Calculations on Pt interstitial in a-Ni55W45 (relaxed from the largest voids, site-averaged) with PBEsol on r²SCAN geometries (remark: the same calculation in r2SCAN missed its lab check; a learned potential made the glass; other atoms move most in some hops; single hops understate the barrier to diffusion) yield a lowest hopping barrier (single jump) of 2.33 eV. Calculations on Pd interstitial in a-Ru70Ta30 (relaxed from the largest voids, site-averaged) with r²SCAN (remark: this method missed its lab check; a learned potential made the glass; some hops end in hardly any well; single hops understate the barrier to diffusion) yield a lowest hopping barrier (single jump) of 1.83 eV. Calculations on Zn interstitial in a-Cu50Ta50 (relaxed from the largest voids, site-averaged) with r²SCAN (remark: this method missed its lab check; a learned potential made the glass; single hops understate the barrier to diffusion) yield a lowest hopping barrier (single jump) of 0.87 eV. Calculations on Be interstitial in a-NbN (relaxed from the largest voids, site-averaged) with PBEsol on r²SCAN geometries (remark: the same calculation in r2SCAN missed its lab check; a learned potential made the glass; the glass settled further at some sites; single hops understate the barrier to diffusion) yield a lowest hopping barrier (single jump) of 1.34 eV and a saddle-point energy of the lowest-barrier hop relative to bulk Be of 0.94 eV. Calculations on an extra Au atom in amorphous Ni55W45 (relaxed from the largest voids, mean over sites) with PBEsol on r²SCAN geometries (remark: the same calculation in r2SCAN missed its lab check; a learned potential made the glass; other atoms move most in some hops; single hops understate the barrier to diffusion) yield a lowest hopping barrier (single jump) of 2.18 eV. With RPBE on r²SCAN geometries, we obtain for Ge interstitial in a-Ir45Ta55 (relaxed from the largest voids, site-averaged) (remark: the same calculation in r2SCAN missed its lab check; a learned potential made the glass; some hops end in hardly any well; single hops understate the barrier to diffusion) a lowest hopping barrier (single jump) of 1.14 eV. Calculations on K interstitial in a-W64B20N16 (relaxed from the largest voids, site-averaged) with r²SCAN (remark: this method missed its lab check; a learned potential made the glass; single hops understate the barrier to diffusion) yield a lowest hopping barrier (single jump) of 3.13 eV and a saddle-point energy of the lowest-barrier hop relative to bulk K of 7.75 eV. With PBEsol on r²SCAN geometries, we obtain for Si interstitial in a-Ir45Ta55 (relaxed from the largest voids, site-averaged) (remark: the same calculation in r2SCAN missed its lab check; a learned potential made the glass; single hops understate the barrier to diffusion) a lowest hopping barrier (single jump) of 1.26 eV.